{"compound": "Mo on Al's site near the interface of amorphous Al2O3 on monolayer MoS2", "system": "2.3 Å into the amorphous Al2O3 from interface 1, at a site bonded to 4 O", "method": "HSE06+D3(BJ)", "remark": "one site in one model; one charge is only metastable; includes a wider rearrangement of the stack; not converged with the cell's size; a broken-symmetry spin state; its depth differs with its charge; this method missed its lab check", "transition level above valence band of monolayer MoS2 (0/-1) [eV]": 2.95, "transition level below conduction band of monolayer MoS2 (0/-1) [eV]": -0.83, "transition level above valence band of amorphous Al2O3 (0/-1) [eV]": 3.59, "transition level below conduction band of amorphous Al2O3 (0/-1) [eV]": 1.84}
{"compound": "H interstitial near the amorphous HfO₂/monolayer MoS₂ interface", "system": "0.5 Å from interface 2 in a-HfO₂, bonded to 1 O for q = +1 and to 1 S for q = -1", "method": "HISS", "remark": "one site in one model; one charge is only metastable; the same calculation in HSE06 missed its lab check", "transition level above valence band of monolayer MoS2 (+1/-1) [eV]": 3.11}
{"compound": "a Mo vacancy near the interface of amorphous SiO2 on monolayer MoS2", "system": "3.1 Å into the monolayer MoS2 from interface 1, at a site bonded to 6 S", "method": "HISS", "remark": "one site in one model; one charge is only metastable; includes a wider rearrangement of the stack; the carrier is trapped on other atoms nearby; not converged with the cell's size; a broken-symmetry spin state; the same calculation in HSE06 missed its lab check", "transition level above valence band of monolayer MoS2 (-2/-3) [eV]": 2.48}